Simulation summary

When BiAg$_{16}$Ca$_7$Se$_{16}$ (space group #164) is calculated with r2SCANh, the computed energy band gap is 0.00 eV.

We ran HSE06 on Ag$_8$NbB$_7$C$_{32}$N$_{32}$ (space group #146) and found that its computed energy band gap is 2.79 eV.

When GaAlTe3 (space group Cc) is calculated with HSE06, the computed energy band gap is 1.40 eV.

When Al$_2$Ca$_3$Na$_2$F$_{14}$ (space group #199) is calculated with r2SCAN+rVV10, the computed energy band gap is 8.19 eV.

We ran HSE06 on TiFeSr$_3$O$_7$ (space group #107) and found that its computed energy band gap is 0.00 eV.

We ran HSE06 on stannite CdCu$_2$SiTe$_4$ (space group #121) and found that its computed energy band gap is 1.28 eV.

When Sr2AlCrAsO3 (space group P4/nmm) is calculated with r2SCAN, the computed energy band gap is 0.00 eV.

We ran vdW-DF-cx on TlCsO$_2$ (space group #166) and found that its computed energy band gap is 1.10 eV.

We ran HSE06+D3 on cinnabar CdTe (space group P3121) and found that its computed energy band gap is 1.06 eV. In experiments on CdTe (cubic, F-43m), the band gap is 1.44 eV (direct).

When MoBi$_7$Ag$_8$F$_{32}$ (space group #12) is calculated with r2SCAN0, the computed energy band gap is 3.74 eV.

When Rh$_5$Ru (space group #65) is calculated with r2SCAN, the computed energy band gap is 0.00 eV.

We ran r2SCAN on HfTi5N4 (space group C2/m) and found that its computed energy band gap is 0.00 eV.

We ran r2SCAN on PdBa$_4$ (space group #10) and found that its computed energy band gap is 0.00 eV.

We ran PBEsol on BiIn$_8$As$_7$ (space group #216) and found that its computed energy band gap is 0.00 eV.

When HgMgSe$_2$ (space group #122) is calculated with DD-r2SCANH with spin-orbit coupling, the computed energy band gap is 1.94 eV.

When Y5Pt3 (space group C2/c) is calculated with r2SCAN, the computed energy band gap is 0.00 eV.